DFT results

[RPBE] Bi hopping along the Cu/TiN coincidence interface (Cu(111) ∥ TiN(111), N-terminated), 4:3 coincidence cell, rotation angle 30°, TiN strained by -2.4% and -2.4% (remark: the same calculation in r2SCAN missed its lab check; an idealized interface): E(substitutional Bi) − E(most stable Bi state there) = 0.37 eV, energy of the Bi_Cu–v_Cu pair above the most favourable Bi configuration there = 0.00 eV
[HSE06] InAl3P4 (P-43m), interstitial W, an ordered alloy (remark: a lower state may be missing; this method missed its lab check on levels): emission FWHM at 300 K for hole capture in charge state 0 = 0.24 eV
[rev-vdW-DF2//r2SCAN+rVV10] Zr(NEtMe)4 adsorbed on bare β-Si3N4(0001), intact molecule, surface coverage 0.67 nm^-2 (remark: not checked against measurements; partly dissociated, with a bond stretched by over 18%; the surface is metastable, as it has a lower form): E_ad (negative values indicate attraction to the surface) = -7.55 eV
[rev-vdW-DF2] dissociation of adsorbed AlH(CH3)2 into adsorbed Al(CH3)2 and H on Al/Sc-terminated Al3Sc(111) at a preadsorbed Sc coverage of 10.3 nm⁻², surface cell area 1.16 nm² (remark: this method missed its lab check on clean surfaces' barriers): E_a,app (from the gas-phase reactant) = -2.53 eV